The (10-1) surface of TmP5 (space group P21/m) (ending in P over TmP2) was studied in r2SCAN, where its outward displacement of the outermost P atoms relative to the slab centre equals 0.22 Å. The (100) facet of tetragonal Y5Ir3 intermetallic (space group #130) (terminated by Y over Ir) was studied in r2SCAN, where its outward displacement of the outermost Y atoms relative to the slab centre equals -0.06 Å. The (10-10) facet of hexagonal LaPd2In intermetallic (space group #194) (terminated by half a plane of In over LaPd2) was studied in r2SCAN, where its outward displacement of the outermost In atoms relative to the slab centre equals -0.11 Å. The (110) facet of orthorhombic barium iron nitride (BaFeN2) (space group #64) (terminated by BaN over N) was studied in r2SCAN, where its outward displacement of the outermost Ba atoms relative to the slab centre equals -0.06 Å and its outward displacement of the outermost N atoms relative to the slab centre equals -0.36 Å. The (110) facet of tetragonal MnCoAl2 intermetallic (space group #123) (terminated by half a plane of MnCo over 2 Al) was studied in r2SCAN, where its outward displacement of the outermost Mn atoms relative to the slab centre equals 0.28 Å and its outward displacement of the outermost Co atoms relative to the slab centre equals -0.33 Å. Within r2SCAN, an orthorhombic bismuth manganite(100) slab (terminated by 2 O over Bi) is found to have an outward displacement of the outermost O atoms relative to the slab centre of -0.15 Å. Within r2SCAN, a kappa-Co3AlC(111) slab (terminated by half a plane of C over Co3Al) is found to have an outward displacement of the outermost C atoms relative to the slab centre of -0.09 Å. Within r2SCAN, an aluminium phosphate-31(10-10) slab (terminated by O (out of 4 O) over AlPO, O, 3 O (out of 4 O) and AlPO3) is found to have an outward displacement of the outermost O atoms relative to the slab centre of 0.06 Å. Within r2SCAN, the (100) facet of cubic indium gallium phosphide (In3GaP4) (space group #215) (terminated by half a plane of In over 2 P) is found to have an outward displacement of the outermost In atoms relative to the slab centre of -1.10 Å. Within r2SCAN, a PbFCl-type lanthanum fluorosulfide(001) slab (terminated by S over La) is found to have an outward displacement of the outermost S atoms relative to the slab centre of 0.06 Å. Within r2SCAN, the (110) facet of tetragonal ruthenium aluminum boride (Ru4Al3B2) (space group #123) (terminated by B over RuAl2) is found to have an outward displacement of the outermost B atoms relative to the slab centre of -0.21 Å. The (20-1) facet of monoclinic gallium niobium oxide (Ga4NbO8) (space group #12) (terminated by O over Ga) was studied in r2SCAN, where its outward displacement of the outermost O atoms relative to the slab centre equals -0.01 Å. Within r2SCAN, the (0001) facet of trigonal Li5In4 intermetallic (space group #164) (terminated by half a plane of Li over Li and In) is found to have an outward displacement of the outermost Li atoms relative to the slab centre of -0.27 Å. Within r²SCAN+rVV10, a rhombohedral bismuth telluride(01-111) slab (space group #166) (terminated by Te (out of BiTe) over Bi (out of BiTe) and Te) is found to have an outward displacement of the outermost Te atoms relative to the slab centre of -0.08 Å. a monoclinic Y2OS2(10-2) slab (space group #14) (terminated by S over Y) was studied in r2SCAN, where its outward displacement of the outermost S atoms relative to the slab centre equals -0.11 Å. Within r²SCAN+U, the (100) surface of K2V3O8 (space group P4bm) (ending in O over K) is found to have an outward displacement of the outermost O atoms relative to the slab centre of -0.19 Å. Within r2SCAN, the (10-10) facet of hexagonal HoGa2 (holmium digallide) (space group #191) (terminated by half a plane of Ho over Ga) is found to have an outward displacement of the outermost Ho atoms relative to the slab centre of -0.21 Å. a rock-salt lanthanum monoselenide(111) slab (space group #225) (terminated by half a plane of Se over La) was studied in r²SCAN+rVV10, where its outward displacement of the outermost Se atoms relative to the slab centre equals -0.12 Å. Within r2SCAN, the (101) facet of tetragonal barium cobalt germanide (BaCo2Ge2) (space group #139) (terminated by half a plane of Ba over Co) is found to have an outward displacement of the outermost Ba atoms relative to the slab centre of -0.18 Å. Within r²SCAN+rVV10, the (001) facet of monoclinic NaOH (sodium hydroxide) (space group #11) (terminated by H over O) is found to have an outward displacement of the outermost H atoms relative to the slab centre of 0.18 Å. The (10-10) facet of hexagonal yttrium nickel arsenide (Y2NiAs2) (space group #194) (terminated by As (out of Y2As) over 2 Y (out of Y2As) and Ni2As2) was studied in r2SCAN, where its outward displacement of the outermost As atoms relative to the slab centre equals -0.16 Å. Within r2SCAN, a CsCl-type NiGa(100) slab (terminated by half a plane of Ni over Ga) is found to have an outward displacement of the outermost Ni atoms relative to the slab centre of -0.30 Å. Within r2SCAN, the (001) facet of monoclinic lanthanum iridium oxide (La5Ir2O12) (space group #12) (terminated by half a plane of Ir over 2 O) is found to have an outward displacement of the outermost Ir atoms relative to the slab centre of -0.97 Å. Within r²SCAN+rVV10, the (011) surface of Ba2BiAlS5 (space group Pnma) (ending in BaS over BiS2) is found to have an outward displacement of the outermost Ba atoms relative to the slab centre of -0.16 Å and an outward displacement of the outermost S atoms relative to the slab centre of -0.07 Å. a monoclinic La5B2N6(311) slab (space group #12) (terminated by LaB over N) was studied in r2SCAN, where its outward displacement of the outermost B atoms relative to the slab centre equals -0.23 Å and its outward displacement of the outermost La atoms relative to the slab centre equals -0.16 Å. Within r2SCAN, the (110) facet of monoclinic cobalt indium oxide (Co3In2O8) (space group #12) (terminated by O over O and In) is found to have an outward displacement of the outermost O atoms relative to the slab centre of 0.01 Å. The (100) surface of rutile TiO2 (space group P42/mnm) (ending in O over Ti) was studied in r2SCAN, where its outward displacement of the outermost O atoms relative to the slab centre equals 0.05 Å. The (101) facet of tetragonal Co2Pt3 intermetallic (space group #139) (terminated by Co over Pt) was studied in r2SCAN, where its outward displacement of the outermost Co atoms relative to the slab centre equals -0.27 Å. Within r²SCAN+rVV10, the (130) facet of orthorhombic HfSe3 (hafnium triselenide) (space group #63) (terminated by Se over Se (out of HfSe), Hf (out of HfSe), Se and Se) is found to have an outward displacement of the outermost Se atoms relative to the slab centre of -0.15 Å. The (110) facet of orthorhombic Ta3W intermetallic (space group #65) (terminated by half a plane of TaW over 2 Ta) was studied in r2SCAN, where its outward displacement of the outermost Ta atoms relative to the slab centre equals -0.19 Å and its outward displacement of the outermost W atoms relative to the slab centre equals -0.35 Å. Within r2SCAN, the (10-11) facet of stumpflite (PtSb) (terminated by half a plane of Pt over Sb) is found to have an outward displacement of the outermost Pt atoms relative to the slab centre of -1.55 Å. Within r2SCAN, the (100) facet of orthorhombic strontium silicide (SrSi6) (space group #63) (terminated by SrSi6 over SrSi6) is found to have an outward displacement of the outermost Sr atoms relative to the slab centre of 0.23 Å.